Relaxed structures from a DFT study of S substituting for Al at the coincidence interface of Al-terminated θ-CuAl2(001) with Ta-terminated WC-type TaN(0001)

They can include metastable forms and reference structures, such as a clean host or a free molecule. Learned potentials proposed many of the starting structures, and made any amorphous part.

A periodic cell (Al61Cu31N45STa60), relaxed in r2SCAN with the first 48 atoms held:
198
Lattice="6.0007 6.0007 0 -12.0015 6.0007 0 -0.9272 -0.064 23.9931" pbc="T T T"
Cu -1.676 2.666 0.045
Cu 0.016 4.354 0.049
Al -8.408 5.082 0.227
Al -3.831 6.52 0.214
Al -1 6.489 0.239
Al 1.745 6.916 0.224
Al -7.107 9.763 0.186
Al -3.812 3.678 0.258
Al -6.543 7.135 0.324
Al -4.467 9.224 0.326
Al 0.644 2.031 0.43
Al 2.367 4.183 0.426
Al 4.484 6.301 0.42
Al -0.233 8.9 1.346
N -9.531 5.256 20.32
N -7.523 7.259 20.347
N -5.535 9.249 20.348
N -1.137 2.862 20.418
N -3.934 3.651 20.368
N -6.737 4.447 20.389
N 0.883 4.844 20.41
N -1.928 5.659 20.368
N -12.331 6.046 20.366
N -4.745 6.469 20.356
N 2.879 6.842 20.411
N 0.071 7.654 20.395
N -10.321 8.055 20.365
N -2.721 8.462 20.39
N -8.333 10.058 20.376
Ta -4.314 2.047 21.843
Ta -5.137 4.861 21.806
Ta -7.973 5.676 21.791
Ta -0.339 6.023 21.839
Ta -10.721 6.429 21.774
Ta -3.154 6.846 21.805
Ta -8.712 8.436 21.81
Ta -3.969 9.682 21.793
Ta -6.727 10.421 21.815
Ta -1.525 1.22 21.89
Ta 0.488 3.234 21.888
Ta -2.366 4.076 21.852
Ta 2.478 5.23 21.939
Ta -5.948 7.657 21.87
Ta -1.124 8.832 21.93
Cu -6.841 4.748 23.86
Cu -3.059 8.53 23.858
Cu -11.805 5.641 23.961
Cu -9.945 7.494 23.956
Cu -8.206 8.449 1.94
Cu -5.773 10.879 1.932
Cu -2.845 2.015 1.959
Cu 0.612 5.504 2.009
Cu -5.331 5.332 2.053
Cu -2.576 8.083 2.103
Al -1.332 3.981 2.462
Al -9.675 6.353 2.519
Al -0.56 1.198 2.989
Al 1.474 3.231 3.044
Al -4.575 3.195 3.337
Al -7.717 4.408 3.257
Al -3.278 6.055 3.319
Al -6.42 7.283 3.265
Al -4.478 9.219 3.285
Al -7.691 10.379 3.277
Al 2.478 6.187 3.38
Al -0.502 7.264 3.417
Cu -2.473 2.292 4.309
Cu -8.561 8.126 4.256
Cu -5.481 11.297 4.257
Cu 0.411 5.183 4.412
Cu -5.544 5.262 4.421
Cu -2.512 8.229 4.515
Al -3.426 4.32 5.435
Al -10.589 7.293 5.432
Al -6.543 9.231 5.38
Al 2.488 4.239 5.544
Al 4.426 6.248 5.521
Al -6.478 3.215 5.576
Al -0.45 3.187 5.606
Al -7.617 6.098 5.619
Al 1.403 7.255 5.628
Al -4.581 7.352 5.577
Al -1.561 6.187 5.746
Al -3.535 10.208 5.748
Cu -2.535 2.318 6.69
Cu -8.55 8.181 6.65
Cu -5.571 11.341 6.66
Cu -5.362 5.251 6.792
Cu 0.503 5.207 6.904
Cu -2.416 8.251 7.006
Cu -5.267 8.975 7.422
Al -7.627 10.21 7.833
Al 1.46 3.11 7.886
Al -5.119 2.675 7.983
Al -7.394 4.35 7.969
Al -3.074 4.627 8.037
Al -9.529 6.198 7.967
Al 2.499 6.178 7.982
Al -0.67 1.126 8.146
Al -6.71 7.069 8.134
Cu -0.857 3.658 8.304
Al -0.995 6.538 8.429
Al -3.971 7.153 8.501
Cu -3.504 9.698 8.917
Cu -2.829 2.314 8.98
Cu -5.563 11.016 9
Cu -5.285 5.017 9.149
Cu -8.633 8.28 9.086
Al -8.201 10.027 10.744
Al -1.209 2.86 10.76
Al -3.952 3.61 10.808
Al -6.898 4.412 10.83
Al -9.603 5.277 10.839
Al -2.032 5.694 10.816
Al 2.86 6.869 10.828
Al -0.046 7.723 10.783
Al -10.319 7.98 10.772
Al -5.468 9.262 10.804
Al -0.373 0.145 10.909
Al -4.764 6.506 10.943
Al -7.483 7.182 10.857
Al -2.76 8.405 10.883
S 0.853 4.859 11.27
Ta -1.533 1.259 13.122
Ta -4.353 2.053 13.101
Ta 0.47 3.231 13.098
Ta -2.34 4.051 13.098
Ta -5.141 4.843 13.141
Ta 2.494 5.25 13.098
Ta -7.933 5.647 13.102
Ta -0.334 6.045 13.125
Ta -10.723 6.451 13.119
Ta -3.133 6.848 13.148
Ta -5.937 7.662 13.114
Ta -8.722 8.452 13.131
Ta -1.145 8.843 13.128
Ta -3.93 9.65 13.148
Ta -6.722 10.451 13.122
N -1.141 2.862 14.582
N -3.945 3.656 14.58
N -6.746 4.454 14.59
N 0.868 4.854 14.565
N -9.539 5.262 14.588
N -1.938 5.655 14.591
N -12.338 6.061 14.588
N -4.746 6.457 14.595
N 2.859 6.859 14.579
N -7.536 7.258 14.583
N 0.055 7.655 14.59
N -10.339 8.066 14.584
N -2.736 8.455 14.602
N -5.541 9.264 14.593
N -8.338 10.063 14.584
Ta -1.535 1.255 16.032
Ta -4.334 2.05 16.027
Ta 0.466 3.255 16.027
Ta -2.334 4.05 16.027
Ta -5.134 4.849 16.029
Ta 2.467 5.255 16.028
Ta -7.934 5.654 16.022
Ta -0.333 6.052 16.031
Ta -10.736 6.458 16.023
Ta -3.132 6.85 16.035
Ta -5.934 7.654 16.026
Ta -8.734 8.457 16.021
Ta -1.132 8.849 16.037
Ta -3.933 9.653 16.027
Ta -6.736 10.459 16.026
N -1.135 2.856 17.49
N -3.934 3.65 17.483
N -6.734 4.45 17.481
N 0.868 4.854 17.489
N -9.535 5.257 17.468
N -1.931 5.652 17.485
N -12.341 6.06 17.477
N -4.736 6.454 17.479
N 2.866 6.854 17.491
N -7.535 7.257 17.471
N 0.068 7.652 17.49
N -10.339 8.063 17.476
N -2.73 8.454 17.484
N -5.537 9.257 17.474
N -8.34 10.061 17.479
Ta -4.33 2.047 18.946
Ta -2.329 4.05 18.942
Ta -5.131 4.849 18.931
Ta -7.928 5.65 18.916
Ta -0.326 6.051 18.946
Ta -10.733 6.456 18.913
Ta -3.128 6.852 18.932
Ta -5.93 7.653 18.925
Ta -8.731 8.455 18.924
Ta -3.927 9.651 18.918
Ta -6.733 10.454 18.925
Ta -1.531 1.254 18.954
Ta 0.469 3.253 18.952
Ta 2.47 5.252 18.955
Ta -1.128 8.85 18.954

A periodic cell (Al61Cu31N45STa60), relaxed in r2SCAN with the first 48 atoms held:
198
Lattice="6.0007 6.0007 0 -12.0015 6.0007 0 -0.9272 -0.064 23.9931" pbc="T T T"
Cu -1.676 2.666 0.045
Cu 0.016 4.354 0.049
Al -8.408 5.082 0.227
Al -3.831 6.52 0.214
Al -1 6.489 0.239
Al 1.745 6.916 0.224
Al -7.107 9.763 0.186
Al -3.812 3.678 0.258
Al -6.543 7.135 0.324
Al -4.467 9.224 0.326
Al 0.644 2.031 0.43
Al 2.367 4.183 0.426
Al 4.484 6.301 0.42
Al -0.233 8.9 1.346
N -9.531 5.256 20.32
N -7.523 7.259 20.347
N -5.535 9.249 20.348
N -1.137 2.862 20.418
N -3.934 3.651 20.368
N -6.737 4.447 20.389
N 0.883 4.844 20.41
N -1.928 5.659 20.368
N -12.331 6.046 20.366
N -4.745 6.469 20.356
N 2.879 6.842 20.411
N 0.071 7.654 20.395
N -10.321 8.055 20.365
N -2.721 8.462 20.39
N -8.333 10.058 20.376
Ta -4.314 2.047 21.843
Ta -5.137 4.861 21.806
Ta -7.973 5.676 21.791
Ta -0.339 6.023 21.839
Ta -10.721 6.429 21.774
Ta -3.154 6.846 21.805
Ta -8.712 8.436 21.81
Ta -3.969 9.682 21.793
Ta -6.727 10.421 21.815
Ta -1.525 1.22 21.89
Ta 0.488 3.234 21.888
Ta -2.366 4.076 21.852
Ta 2.478 5.23 21.939
Ta -5.948 7.657 21.87
Ta -1.124 8.832 21.93
Cu -6.841 4.748 23.86
Cu -3.059 8.53 23.858
Cu -11.805 5.641 23.961
Cu -9.945 7.494 23.956
Cu -8.196 8.454 1.941
Cu -5.749 10.884 1.933
Cu -2.833 2.032 1.957
Cu 0.647 5.508 2.006
Cu -5.31 5.338 2.05
Cu -2.56 8.098 2.104
Al -1.304 3.997 2.445
Al -9.642 6.364 2.535
Al -0.532 1.207 2.978
Al 1.515 3.236 3.045
Al -4.546 3.223 3.336
Al -7.665 4.43 3.265
Al -3.237 6.069 3.308
Al -6.38 7.311 3.257
Al -4.442 9.243 3.295
Al -7.65 10.386 3.276
Al 2.527 6.205 3.371
Al -0.469 7.27 3.413
Cu -2.418 2.329 4.299
Cu -8.5 8.158 4.271
Cu -5.429 11.333 4.255
Cu 0.472 5.203 4.4
Cu -5.473 5.304 4.426
Cu -2.466 8.257 4.509
Al -3.357 4.353 5.438
Al -10.509 7.309 5.445
Al -6.478 9.28 5.379
Al 2.583 4.273 5.53
Al 4.495 6.299 5.527
Al -6.418 3.244 5.559
Al -0.381 3.216 5.612
Al -7.549 6.122 5.627
Al 1.468 7.292 5.61
Al -4.519 7.391 5.592
Al -1.483 6.223 5.759
Al -3.486 10.239 5.755
Cu -2.469 2.369 6.696
Cu -8.431 8.215 6.669
Cu -5.513 11.368 6.666
Cu -5.294 5.289 6.793
Cu 0.623 5.224 6.853
Cu -2.356 8.285 6.984
Cu -5.285 8.981 7.463
Al 1.541 3.109 7.838
Al -4.933 2.79 7.89
Al -7.592 10.301 7.862
Al -7.294 4.352 7.955
Al -2.899 4.741 8.002
Al -9.458 6.255 7.974
Al 2.568 6.283 7.996
Al -0.579 1.207 8.118
Al -6.648 7.052 8.214
Al -0.777 6.558 8.434
Cu -0.648 3.849 8.543
Al -3.884 7.207 8.543
Cu -3.437 9.771 8.82
Cu -2.678 2.443 9.017
Cu -5.481 11.07 8.993
Cu -5.179 5.014 9.148
Cu -8.58 8.326 9.098
Al 0.819 4.822 10.678
Al -1.104 2.781 10.81
Al -3.976 3.57 10.789
Al 3.653 4.069 10.798
Al -6.868 4.438 10.807
Al -9.601 5.265 10.837
Al 2.786 6.87 10.802
Al 0.012 7.655 10.782
Al -10.331 8.03 10.795
Al -5.52 9.289 10.783
Al -0.37 0.114 10.908
Al -4.821 6.56 10.919
Al -7.513 7.204 10.883
Al -2.789 8.489 10.854
S -2.009 5.612 11.357
Ta -1.555 1.234 13.122
Ta -4.365 2.031 13.099
Ta 0.471 3.234 13.095
Ta -2.352 4.009 13.145
Ta -5.151 4.833 13.138
Ta 2.45 5.242 13.086
Ta -7.935 5.641 13.101
Ta -0.34 6.03 13.127
Ta -10.727 6.446 13.124
Ta -5.951 7.671 13.118
Ta -8.74 8.451 13.143
Ta -1.143 8.84 13.113
Ta -3.947 9.65 13.146
Ta -6.742 10.448 13.12
Ta -3.153 6.846 13.15
N -1.142 2.845 14.587
N -3.957 3.642 14.592
N -6.751 4.448 14.586
N 0.858 4.842 14.576
N -9.545 5.258 14.587
N -1.949 5.643 14.588
N -12.348 6.055 14.586
N -4.756 6.451 14.592
N 2.845 6.847 14.584
N -7.545 7.253 14.586
N 0.046 7.644 14.587
N -10.346 8.059 14.589
N -2.741 8.454 14.594
N -5.552 9.261 14.596
N -8.354 10.062 14.583
Ta -1.543 1.248 16.033
Ta -4.343 2.042 16.032
Ta 0.459 3.248 16.028
Ta -2.341 4.042 16.036
Ta -5.141 4.844 16.029
Ta 2.458 5.249 16.029
Ta -7.939 5.649 16.021
Ta -0.339 6.044 16.033
Ta -10.743 6.453 16.023
Ta -3.14 6.846 16.034
Ta -5.94 7.65 16.027
Ta -8.741 8.453 16.025
Ta -1.139 8.845 16.031
Ta -3.939 9.65 16.026
Ta -6.743 10.455 16.025
N -1.139 2.85 17.493
N -3.941 3.646 17.487
N -6.739 4.446 17.48
N 0.862 4.85 17.493
N -9.539 5.253 17.467
N -1.937 5.649 17.485
N -12.346 6.057 17.478
N -4.741 6.451 17.479
N 2.86 6.85 17.493
N -7.539 7.253 17.471
N 0.061 7.649 17.49
N -10.344 8.059 17.477
N -2.734 8.451 17.482
N -5.541 9.254 17.473
N -8.344 10.058 17.48
Ta -4.333 2.045 18.947
Ta -2.332 4.048 18.944
Ta -5.134 4.847 18.931
Ta -7.931 5.648 18.916
Ta -0.329 6.049 18.947
Ta -10.736 6.454 18.914
Ta -3.131 6.85 18.931
Ta -5.932 7.651 18.925
Ta -8.733 8.454 18.924
Ta -3.93 9.649 18.918
Ta -6.735 10.452 18.926
Ta -1.534 1.251 18.955
Ta 0.466 3.251 18.954
Ta 2.467 5.25 18.957
Ta -1.13 8.848 18.953

A periodic cell (Al61Cu31N45STa60), relaxed in r2SCAN with the first 48 atoms held:
198
Lattice="6.0007 6.0007 0 -12.0015 6.0007 0 -0.9272 -0.064 23.9931" pbc="T T T"
Cu -1.676 2.666 0.045
Cu 0.016 4.354 0.049
Al -8.408 5.082 0.227
Al -3.831 6.52 0.214
Al -1 6.489 0.239
Al 1.745 6.916 0.224
Al -7.107 9.763 0.186
Al -3.812 3.678 0.258
Al -6.543 7.135 0.324
Al -4.467 9.224 0.326
Al 0.644 2.031 0.43
Al 2.367 4.183 0.426
Al 4.484 6.301 0.42
Al -0.233 8.9 1.346
N -9.531 5.256 20.32
N -7.523 7.259 20.347
N -5.535 9.249 20.348
N -1.137 2.862 20.418
N -3.934 3.651 20.368
N -6.737 4.447 20.389
N 0.883 4.844 20.41
N -1.928 5.659 20.368
N -12.331 6.046 20.366
N -4.745 6.469 20.356
N 2.879 6.842 20.411
N 0.071 7.654 20.395
N -10.321 8.055 20.365
N -2.721 8.462 20.39
N -8.333 10.058 20.376
Ta -4.314 2.047 21.843
Ta -5.137 4.861 21.806
Ta -7.973 5.676 21.791
Ta -0.339 6.023 21.839
Ta -10.721 6.429 21.774
Ta -3.154 6.846 21.805
Ta -8.712 8.436 21.81
Ta -3.969 9.682 21.793
Ta -6.727 10.421 21.815
Ta -1.525 1.22 21.89
Ta 0.488 3.234 21.888
Ta -2.366 4.076 21.852
Ta 2.478 5.23 21.939
Ta -5.948 7.657 21.87
Ta -1.124 8.832 21.93
Cu -6.841 4.748 23.86
Cu -3.059 8.53 23.858
Cu -11.805 5.641 23.961
Cu -9.945 7.494 23.956
Cu -8.255 8.437 1.939
Cu -5.796 10.91 1.95
Cu -2.869 2.013 1.962
Cu 0.549 5.535 1.984
Cu -5.414 5.321 2.065
Cu -2.683 8.081 2.092
Al -1.428 4.018 2.463
Al -9.727 6.328 2.549
Al -0.61 1.19 3.008
Al 1.392 3.212 2.961
Al 4.247 4.364 3.241
Al -4.636 3.174 3.345
Al -7.803 4.327 3.264
Al -3.361 5.993 3.325
Al -6.553 7.224 3.288
Al -4.625 9.171 3.308
Al 2.403 6.171 3.358
Al -0.609 7.271 3.412
Cu -8.719 8.085 4.247
Cu -2.585 2.239 4.327
Cu 0.297 5.133 4.339
Cu -5.583 11.248 4.321
Cu -5.632 5.213 4.426
Cu -2.676 8.172 4.495
Al 2.333 4.134 5.436
Al -6.709 9.214 5.367
Al -3.574 4.228 5.517
Al -7.76 6.046 5.532
Al 4.332 6.162 5.479
Al -0.575 3.124 5.55
Al -10.7 7.191 5.551
Al 1.258 7.212 5.601
Al -4.777 7.302 5.597
Al -0.659 9.138 5.607
Al -1.691 6.126 5.691
Al -3.633 10.183 5.776
Cu -2.641 2.169 6.693
Cu -8.639 8.096 6.684
Cu -5.657 5.132 6.796
Cu 0.375 5.142 6.768
Cu -5.714 11.161 6.78
Cu -2.683 8.126 6.96
Al 3.837 4.462 7.662
Cu -6.23 8.818 7.707
Al -4.871 2.902 7.799
Al 1.256 3.107 7.961
Al -2.956 4.959 7.981
Al -0.777 1.145 8.116
Al -9.999 6.358 8.22
Al 2.038 6.391 8.222
Al -7.112 6.587 8.208
Al -0.803 6.932 8.213
Al -7.471 3.779 8.337
Al -4.457 7.253 8.376
Cu -3.994 9.806 8.59
Cu -0.677 4.478 8.882
Cu -2.689 2.55 8.998
Cu -5.261 4.968 9.133
Cu -8.61 8.377 9.069
Cu -6.242 10.828 9.119
Al -2.773 8.512 10.721
Al -1.114 2.943 10.838
Al -3.857 3.707 10.818
Al 0.96 4.775 10.751
Al -9.618 5.235 10.806
Al -1.84 5.689 10.768
Al 2.946 6.904 10.809
Al -10.291 8.076 10.829
Al -5.461 9.172 10.778
Al -8.22 10.129 10.76
Al -0.323 0.266 10.935
Al -6.846 4.526 10.874
Al -4.7 6.499 10.9
Al -7.51 7.215 10.886
S 0.126 7.684 11.32
Ta -1.509 1.275 13.143
Ta -4.29 2.068 13.148
Ta 0.506 3.249 13.114
Ta -2.292 4.071 13.114
Ta -5.101 4.864 13.144
Ta 2.51 5.256 13.088
Ta -7.926 5.659 13.11
Ta -0.285 6.046 13.129
Ta -10.694 6.458 13.122
Ta -3.092 6.859 13.102
Ta -5.907 7.657 13.103
Ta -8.699 8.466 13.138
Ta -1.115 8.865 13.121
Ta -3.907 9.655 13.12
Ta -6.69 10.457 13.123
N -1.113 2.874 14.599
N -3.914 3.669 14.597
N -6.718 4.466 14.585
N 0.899 4.857 14.582
N -9.521 5.264 14.589
N -1.906 5.672 14.587
N -12.315 6.066 14.588
N -4.713 6.469 14.584
N 2.885 6.861 14.593
N -7.517 7.265 14.582
N 0.087 7.668 14.586
N -10.312 8.071 14.591
N -2.716 8.459 14.583
N -5.518 9.266 14.581
N -8.31 10.07 14.584
Ta -1.515 1.262 16.04
Ta -4.313 2.058 16.04
Ta 0.487 3.262 16.035
Ta -2.312 4.06 16.035
Ta -5.114 4.858 16.028
Ta 2.487 5.26 16.031
Ta -7.916 5.658 16.021
Ta -0.311 6.059 16.034
Ta -10.718 6.461 16.025
Ta -3.112 6.858 16.024
Ta -5.915 7.658 16.02
Ta -8.715 8.461 16.025
Ta -1.114 8.858 16.03
Ta -3.916 9.657 16.02
Ta -6.716 10.462 16.023
N -1.121 2.861 17.496
N -3.92 3.658 17.488
N -6.722 4.454 17.479
N 0.882 4.859 17.495
N -9.523 5.258 17.466
N -1.918 5.66 17.486
N -12.328 6.062 17.479
N -4.721 6.46 17.475
N 2.879 6.858 17.497
N -7.521 7.26 17.47
N 0.079 7.659 17.489
N -10.325 8.065 17.478
N -2.717 8.458 17.479
N -5.523 9.259 17.47
N -8.326 10.065 17.48
Ta -4.323 2.05 18.949
Ta -2.322 4.053 18.944
Ta -5.124 4.852 18.93
Ta -7.922 5.651 18.916
Ta -0.319 6.054 18.947
Ta -10.726 6.457 18.914
Ta -3.121 6.855 18.929
Ta -5.923 7.654 18.923
Ta -8.724 8.457 18.925
Ta -3.921 9.652 18.915
Ta -6.725 10.455 18.925
Ta -1.524 1.256 18.957
Ta 0.476 3.255 18.956
Ta 2.477 5.254 18.958
Ta -1.122 8.853 18.952

A periodic cell (Al61Cu31N45STa60), relaxed in r2SCAN with the first 48 atoms held:
198
Lattice="6.0007 6.0007 0 -12.0015 6.0007 0 -0.9272 -0.064 23.9931" pbc="T T T"
Cu -1.676 2.666 0.045
Cu 0.016 4.354 0.049
Al -8.408 5.082 0.227
Al -3.831 6.52 0.214
Al -1 6.489 0.239
Al 1.745 6.916 0.224
Al -7.107 9.763 0.186
Al -3.812 3.678 0.258
Al -6.543 7.135 0.324
Al -4.467 9.224 0.326
Al 0.644 2.031 0.43
Al 2.367 4.183 0.426
Al 4.484 6.301 0.42
Al -0.233 8.9 1.346
N -9.531 5.256 20.32
N -7.523 7.259 20.347
N -5.535 9.249 20.348
N -1.137 2.862 20.418
N -3.934 3.651 20.368
N -6.737 4.447 20.389
N 0.883 4.844 20.41
N -1.928 5.659 20.368
N -12.331 6.046 20.366
N -4.745 6.469 20.356
N 2.879 6.842 20.411
N 0.071 7.654 20.395
N -10.321 8.055 20.365
N -2.721 8.462 20.39
N -8.333 10.058 20.376
Ta -4.314 2.047 21.843
Ta -5.137 4.861 21.806
Ta -7.973 5.676 21.791
Ta -0.339 6.023 21.839
Ta -10.721 6.429 21.774
Ta -3.154 6.846 21.805
Ta -8.712 8.436 21.81
Ta -3.969 9.682 21.793
Ta -6.727 10.421 21.815
Ta -1.525 1.22 21.89
Ta 0.488 3.234 21.888
Ta -2.366 4.076 21.852
Ta 2.478 5.23 21.939
Ta -5.948 7.657 21.87
Ta -1.124 8.832 21.93
Cu -6.841 4.748 23.86
Cu -3.059 8.53 23.858
Cu -11.805 5.641 23.961
Cu -9.945 7.494 23.956
Cu -5.771 10.905 1.935
Cu -2.85 2.042 1.953
Cu -5.33 5.375 2.045
Cu 0.628 5.523 2.012
Cu -8.226 8.484 1.95
Cu -2.574 8.133 2.099
Al -1.338 4.023 2.431
Al -9.666 6.394 2.518
Al -0.552 1.24 2.974
Al 1.483 3.273 3.063
Al -7.67 4.474 3.248
Al -4.552 3.26 3.326
Al -3.236 6.089 3.29
Al -6.407 7.347 3.256
Al -4.457 9.283 3.29
Al -7.67 10.417 3.29
Al 2.505 6.233 3.385
Al -0.472 7.305 3.414
Cu -2.422 2.37 4.294
Cu -8.529 8.204 4.285
Cu -5.446 11.376 4.252
Cu -5.49 5.337 4.414
Cu 0.452 5.251 4.427
Cu -2.472 8.311 4.486
Al -3.382 4.392 5.43
Al -6.519 9.326 5.412
Al 4.479 6.343 5.532
Al -10.55 7.371 5.469
Al -4.545 7.447 5.541
Al -6.408 3.281 5.555
Al 2.543 4.34 5.571
Al -7.558 6.197 5.621
Al 1.467 7.334 5.615
Al -0.403 3.291 5.659
Al -1.524 6.268 5.734
Al -3.48 10.305 5.734
Cu -2.496 2.426 6.69
Cu -8.505 8.292 6.687
Cu -5.526 11.421 6.653
Cu -5.296 5.383 6.78
Cu 0.553 5.339 6.904
Cu -2.387 8.336 6.941
Cu -5.189 9.068 7.419
Al -7.266 4.405 7.907
Al -9.408 6.268 7.914
Al 2.64 6.254 7.935
Al -0.478 1.366 8.049
Al -4.966 2.732 7.968
Al 1.587 3.348 7.987
Al -2.969 4.721 8.023
Al -7.482 10.282 7.975
Al -6.629 7.177 8.166
Al -0.959 6.723 8.402
Al -3.919 7.246 8.499
Cu -0.684 4.007 8.649
Cu -3.342 9.774 8.828
Cu -2.657 2.386 8.997
Cu -5.372 11.209 8.975
Cu -5.212 5.04 9.124
Cu -8.575 8.312 9.131
Al 3.605 4.122 10.743
Al 1.638 2.041 10.789
Al -3.929 3.623 10.809
Al -6.883 4.396 10.791
Al 0.79 4.818 10.77
Al -9.599 5.253 10.797
Al -1.883 5.611 10.803
Al 2.79 6.878 10.81
Al 0.012 7.635 10.828
Al -2.684 8.354 10.796
Al -0.423 0.181 10.859
Al -1.171 2.871 10.854
Al -4.679 6.446 10.936
Al -7.506 7.117 10.852
S -5.584 9.219 11.355
Ta -1.554 1.246 13.128
Ta -4.356 2.04 13.108
Ta 0.469 3.231 13.101
Ta -2.337 4.045 13.116
Ta -5.144 4.816 13.141
Ta 2.457 5.238 13.093
Ta -7.95 5.616 13.095
Ta -0.333 6.03 13.131
Ta -10.733 6.439 13.118
Ta -3.117 6.824 13.137
Ta -8.75 8.431 13.133
Ta -1.139 8.83 13.112
Ta -3.937 9.619 13.136
Ta -6.755 10.445 13.125
Ta -5.95 7.602 13.153
N -1.146 2.85 14.587
N -3.946 3.642 14.59
N -6.751 4.439 14.59
N 0.863 4.841 14.58
N -9.549 5.241 14.581
N -1.934 5.644 14.6
N -12.349 6.051 14.583
N -4.74 6.436 14.596
N 2.849 6.844 14.585
N -7.555 7.237 14.589
N 0.053 7.644 14.592
N -10.346 8.051 14.583
N -2.74 8.44 14.593
N -5.553 9.246 14.582
N -8.358 10.048 14.584
Ta -1.541 1.245 16.033
Ta -4.338 2.041 16.033
Ta 0.461 3.245 16.03
Ta -2.336 4.041 16.033
Ta -5.138 4.838 16.031
Ta 2.461 5.245 16.03
Ta -7.94 5.639 16.022
Ta -0.335 6.042 16.036
Ta -10.743 6.445 16.018
Ta -3.135 6.839 16.032
Ta -5.94 7.64 16.029
Ta -8.742 8.444 16.023
Ta -1.137 8.84 16.034
Ta -3.939 9.641 16.023
Ta -6.744 10.447 16.024
N -1.138 2.848 17.492
N -3.937 3.644 17.487
N -6.738 4.442 17.482
N 0.865 4.846 17.494
N -9.54 5.247 17.466
N -1.934 5.646 17.488
N -12.345 6.052 17.476
N -4.738 6.447 17.48
N 2.862 6.847 17.494
N -7.54 7.248 17.471
N 0.064 7.647 17.492
N -10.343 8.053 17.475
N -2.734 8.447 17.482
N -5.541 9.248 17.47
N -8.344 10.053 17.48
Ta -4.332 2.044 18.948
Ta -2.331 4.046 18.944
Ta -5.133 4.845 18.932
Ta -7.931 5.645 18.916
Ta -0.327 6.047 18.948
Ta -10.736 6.451 18.913
Ta -3.13 6.849 18.932
Ta -5.932 7.649 18.925
Ta -8.733 8.451 18.924
Ta -3.929 9.647 18.916
Ta -6.735 10.45 18.925
Ta -1.533 1.249 18.955
Ta 0.467 3.249 18.954
Ta 2.469 5.248 18.957
Ta -1.13 8.847 18.954
